Calculated properties

* LuTaN2O in P4mm, under an applied pressure of 10 GPa: HSE12s+SOC elastic constant C13 147.0 GPa, elastic constant C33 216.5 GPa, elastic constant C44 18.53 GPa, Poisson's ratio (Hill average) 0.376
* Mn3FeCo4 in P4/mmm: rVV10 elastic constant C13 141.3 GPa, elastic constant C33 297.9 GPa, elastic constant C44 128.9 GPa, largest spin moment on one atom 2.868 μB, magnetocrystalline anisotropy (positive for an easy axis) 0.000 meV/atom, magnetocrystalline anisotropy per volume (positive for an easy axis) -0.005 MJ/m³
* Pd2AgSn in P4/mmm, on the lattice of Pd2CuSn: DFT (PBEsol) elastic constant C13 209.0 GPa, elastic constant C33 284.7 GPa, elastic constant C44 89.97 GPa, Poisson's ratio (Hill average) 0.372, longitudinal speed of sound in a polycrystal 5.141 km/s, transverse speed of sound in a polycrystal 2.323 km/s
* V2CrMo intermetallic in P4/mmm, at the lattice parameters of V2CrMn: DFT (r2SCAN) elastic constant C13 243.5 GPa, elastic constant C33 574.7 GPa, elastic constant C44 66.86 GPa, largest spin moment on one atom 0.000 μB, Poisson's ratio (Hill average) 0.375, longitudinal speed of sound in a polycrystal 7.432 km/s
* Mg2Pt9Ir intermetallic in P4/mmm: DFT (r2SCAN) elastic constant C13 182.5 GPa, elastic constant C33 320.9 GPa, elastic constant C44 108.2 GPa, Poisson's ratio (Hill average) 0.324, longitudinal speed of sound in a polycrystal 4.393 km/s, transverse speed of sound in a polycrystal 2.240 km/s
* CuPbSeF in P4/nmm: DFT (PBEsol) elastic constant C13 61.54 GPa, elastic constant C33 79.70 GPa, elastic constant C44 21.45 GPa, Poisson's ratio (Hill average) 0.365, longitudinal speed of sound in a polycrystal 3.452 km/s, transverse speed of sound in a polycrystal 1.593 km/s
* GaGeP in P3m1: DFT (PBEsol) elastic constant C13 34.05 GPa, elastic constant C33 168.2 GPa, elastic constant C44 45.89 GPa, median energy of the optical transitions 3.754 eV, Poisson's ratio (Hill average) 0.228, Vickers hardness (empirical estimate) 7.820 GPa
* Ta2CrZn intermetallic in P4/mmm: hybrid DFT (HSE06) elastic constant C13 142.7 GPa, elastic constant C33 260.1 GPa, elastic constant C44 87.80 GPa, Poisson's ratio (Hill average) 0.300, longitudinal speed of sound in a polycrystal 4.942 km/s, transverse speed of sound in a polycrystal 2.641 km/s
* Sr2OPo in P4/nmm: BEEF-vdW elastic constant C13 12.13 GPa, elastic constant C33 68.35 GPa, elastic constant C44 14.07 GPa, Poisson's ratio (Hill average) 0.295
* WRhNi2 in P4/mmm, on the lattice of TaRhNi2: hybrid DFT (HSE06) elastic constant C13 173.3 GPa, elastic constant C33 302.5 GPa, elastic constant C44 143.7 GPa, largest spin moment on one atom 0.567 μB, Poisson's ratio (Hill average) 0.358, longitudinal speed of sound in a polycrystal 4.885 km/s
* HfPdAu intermetallic in I4mm: DFT (r2SCAN) elastic constant C13 125.2 GPa, elastic constant C33 309.9 GPa, elastic constant C44 70.87 GPa, Poisson's ratio (Hill average) 0.335
* Ca4P2HBr in R-3m: DFT (PBEsol) elastic constant C13 22.85 GPa, elastic constant C33 33.96 GPa, elastic constant C44 24.72 GPa, Poisson's ratio (Hill average) 0.247, longitudinal speed of sound in a polycrystal 4.808 km/s, transverse speed of sound in a polycrystal 2.787 km/s
* Pt2Ag intermetallic in I4/mmm: DFT (PBEsol) elastic constant C13 177.9 GPa, elastic constant C33 258.6 GPa, elastic constant C44 69.16 GPa, Poisson's ratio (Hill average) 0.373, longitudinal speed of sound in a polycrystal 4.082 km/s, transverse speed of sound in a polycrystal 1.838 km/s
* Zr2CuAl intermetallic in P4/mmm: DFT (PBEsol) elastic constant C13 100.3 GPa, elastic constant C33 171.3 GPa, elastic constant C44 78.35 GPa, Poisson's ratio (Hill average) 0.304, longitudinal speed of sound in a polycrystal 5.418 km/s, transverse speed of sound in a polycrystal 2.874 km/s
* RaMgPH in P3m1: DFT (PBEsol) elastic constant C13 26.22 GPa, elastic constant C33 44.11 GPa, elastic constant C44 34.57 GPa, Poisson's ratio (Hill average) 0.241, longitudinal speed of sound in a polycrystal 3.855 km/s, transverse speed of sound in a polycrystal 2.252 km/s
* Sr2PI in R-3m, at the lattice parameters of Sr2AsI: hybrid DFT (HSE06) elastic constant C13 12.53 GPa, elastic constant C33 39.85 GPa, elastic constant C44 13.57 GPa, Poisson's ratio (Hill average) 0.225, longitudinal speed of sound in a polycrystal 3.527 km/s, transverse speed of sound in a polycrystal 2.100 km/s
* Hf2AuAl intermetallic in I4/mmm: DFT (r2SCAN) elastic constant C13 115.7 GPa, elastic constant C33 213.1 GPa, elastic constant C44 89.36 GPa, Poisson's ratio (Hill average) 0.355, longitudinal speed of sound in a polycrystal 3.868 km/s, transverse speed of sound in a polycrystal 1.831 km/s
* MoCo7 intermetallic in P-6m2: DFT (r2SCAN) (remark: doubtful) elastic constant C13 136.5 GPa, elastic constant C33 246.6 GPa, elastic constant C44 91.46 GPa, largest spin moment on one atom 2.022 μB, Poisson's ratio (Hill average) 0.321, longitudinal speed of sound in a polycrystal 5.793 km/s
* Ta5Fe in P4/mmm: DFT (PBEsol) elastic constant C13 168.5 GPa, elastic constant C33 297.7 GPa, elastic constant C44 72.95 GPa, largest spin moment on one atom 0.806 μB, Poisson's ratio (Hill average) 0.356, longitudinal speed of sound in a polycrystal 4.367 km/s
* PbHOBr in P6_3mc: DFT (PBEsol) elastic constant C13 29.74 GPa, elastic constant C33 68.76 GPa, elastic constant C44 11.15 GPa, Poisson's ratio (Hill average) 0.368, longitudinal speed of sound in a polycrystal 2.981 km/s, transverse speed of sound in a polycrystal 1.363 km/s
* Sc2HfIn intermetallic in P4/mmm: HSE12s elastic constant C13 71.26 GPa, elastic constant C33 89.05 GPa, elastic constant C44 87.49 GPa, Poisson's ratio (Hill average) 0.261, longitudinal speed of sound in a polycrystal 4.469 km/s, transverse speed of sound in a polycrystal 2.542 km/s
* MgPd2Ag in P4/mmm: DFT (PBEsol) elastic constant C13 124.6 GPa, elastic constant C33 158.4 GPa, elastic constant C44 82.77 GPa, Poisson's ratio (Hill average) 0.340, longitudinal speed of sound in a polycrystal 4.601 km/s, transverse speed of sound in a polycrystal 2.267 km/s
* VS (vanadium sulfide) in I4_1md, at the lattice parameters of NbS: DFT (r2SCAN) elastic constant C13 26.40 GPa, elastic constant C33 157.1 GPa, elastic constant C44 56.30 GPa, Poisson's ratio (Hill average) 0.166, longitudinal speed of sound in a polycrystal 5.968 km/s, transverse speed of sound in a polycrystal 3.776 km/s
* NbCo2Cu intermetallic in I4/mmm: DFT (PBEsol) elastic constant C13 220.1 GPa, elastic constant C33 260.9 GPa, elastic constant C44 131.4 GPa, Poisson's ratio (Hill average) 0.351, longitudinal speed of sound in a polycrystal 5.938 km/s, transverse speed of sound in a polycrystal 2.845 km/s
* ZrCdAl2 intermetallic in P4/mmm: HSEsol+SOC elastic constant C13 57.71 GPa, elastic constant C33 202.2 GPa, elastic constant C44 72.44 GPa, Poisson's ratio (Hill average) 0.220, longitudinal speed of sound in a polycrystal 5.926 km/s, transverse speed of sound in a polycrystal 3.552 km/s
* U2PtC2 (uranium platinum carbide) in I4/mmm: DFT (PBEsol) elastic constant C13 133.0 GPa, elastic constant C33 346.1 GPa, elastic constant C44 48.06 GPa, largest spin moment on one atom 0.865 μB, Poisson's ratio (Hill average) 0.365, longitudinal speed of sound in a polycrystal 4.113 km/s
* InGa3Al2N6 in R3: DFT (PBEsol) elastic constant C13 96.53 GPa, elastic constant C33 341.3 GPa, elastic constant C44 85.83 GPa, Poisson's ratio (Hill average) 0.270, Vickers hardness (empirical estimate) 14.96 GPa, longitudinal speed of sound in a polycrystal 7.566 km/s
* BaSrCa2P2O in I4mm: DFT (r2SCAN) elastic constant C13 26.56 GPa, elastic constant C33 95.92 GPa, elastic constant C44 31.21 GPa, Poisson's ratio (Hill average) 0.218, longitudinal speed of sound in a polycrystal 5.437 km/s, transverse speed of sound in a polycrystal 3.265 km/s
* InGaAl5N7 (indium gallium aluminum nitride) in R3m: DFT (r2SCAN) elastic constant C13 85.32 GPa, elastic constant C33 436.4 GPa, elastic constant C44 89.30 GPa, Poisson's ratio (Hill average) 0.263, Vickers hardness (empirical estimate) 16.51 GPa, longitudinal speed of sound in a polycrystal 8.793 km/s
* ordered Cs0.5Na0.5MgSb0.75As0.25 in I4mm: DFT (r2SCAN) elastic constant C13 10.32 GPa, elastic constant C33 21.73 GPa, elastic constant C44 3.03 GPa, Poisson's ratio (Hill average) 0.298, longitudinal speed of sound in a polycrystal 2.917 km/s, transverse speed of sound in a polycrystal 1.566 km/s
* PdNi5 intermetallic in P-62m, at the lattice parameters of MnNi5: DFT (PBEsol) elastic constant C13 197.7 GPa, elastic constant C33 448.0 GPa, elastic constant C44 70.71 GPa, largest spin moment on one atom 0.689 μB, Poisson's ratio (Hill average) 0.355, longitudinal speed of sound in a polycrystal 6.199 km/s
* MgScHf intermetallic in I4mm: DFT (r2SCAN) elastic constant C13 50.86 GPa, elastic constant C33 85.07 GPa, elastic constant C44 68.32 GPa, Poisson's ratio (Hill average) 0.226, longitudinal speed of sound in a polycrystal 4.558 km/s, transverse speed of sound in a polycrystal 2.712 km/s